DFT results

cubic Rh (metallic rhodium) (Fm-3m), substitutional Ag on the Rh site at the 1/2⟨110⟩ 60° dislocation, b = 1/2⟨110⟩, line direction ⟨110⟩, slip plane (111), defect spacing of 8.0 Å along the line | GGA-PBEsol | Ag nearest-neighbour distance in bulk 2.7 Å | q_Löwdin(Ag), bulk 0.50 e
W (Im-3m), Ag on W's site at the 1/2⟨111⟩ 71° mixed dislocation, Burgers vector 1/2⟨111⟩, line along ⟨111⟩, glide plane (110), one defect per 8.2 Å of line | GGA-PBEsol | shortest bond length of Ag at the dislocation core 2.66 Å | Löwdin atomic charge of Ag at the dislocation core 0.57 e | separation between the most favourable binding site and the centre of the dislocation core 2.2 Å | excess Voronoi volume of its most stable site in the clean dislocation core 13.0 %
Ag_i in a-Si:H ([H] = 10 at.%), in the 0 charge state, mean over the most stable site of each cell | r²SCAN (remark: this method missed its lab check; a learned potential made the glass; charge or spin leaves the guest in some cells) | distance from Ag to its nearest neighbor 2.32 Å
cubic Pt (platinum) (Fm-3m), substitutional Ag on the Pt site at the 1/2⟨110⟩ 60° dislocation, b = 1/2⟨110⟩, line direction ⟨110⟩, slip plane (111), defect spacing of 8.3 Å along the line | GGA-PBEsol | Ag nearest-neighbour distance in bulk 2.77 Å | q_Löwdin(Ag), bulk 0.44 e
hexagonal Ru (ruthenium metal) (P63/mmc), substitutional Ag solute on the Ru site at the core of a basal-slip ⟨a⟩ edge dislocation, b = 1/3⟨11-20⟩, ξ ∥ ⟨1-100⟩, gliding on (0001), periodic images of the defect 9.3 Å apart along the line | GGA-PBEsol | Ag nearest-neighbour distance in bulk 2.68 Å | q_Löwdin(Ag), bulk 0.56 e
Ag atom dissolved interstitially in amorphous SiO2, in the +2 charge state, mean over the most stable site of each cell | r²SCAN (remark: this method missed its lab check; a learned potential made the glass; an electronic state is unsure) | distance from Ag to its nearest neighbor 2.24 Å
hexagonal Co (cobalt metal) (P63/mmc), silver on the cobalt site at the prism-plane a-type edge dislocation, Burgers vector b = 1/3⟨11-20⟩, dislocation line ∥ [0001], glide plane (1-100), defect spacing along the line 8.2 Å | RPBE | shortest bond length of Ag at the dislocation core 2.56 Å | Löwdin atomic charge of Ag at the dislocation core 0.30 e | separation between the most favourable binding site and the centre of the dislocation core 1.4 Å | excess Voronoi volume of its most stable site in the clean dislocation core 18.3 %
cubic Si (elemental silicon) (Fd-3m), interstitial silver atom at a 30° Shockley partial dislocation, Burgers vector 1/6⟨112⟩, line along ⟨110⟩, glide plane (111), core structure: glide set, with its core atoms paired along the line, one defect per 15.4 Å of line | r²SCAN | d_min(Ag–X) in bulk, X = any neighboring atom, charge state +1 2.5 Å | Löwdin charge of Ag in the bulk, charge state +1 0.88 e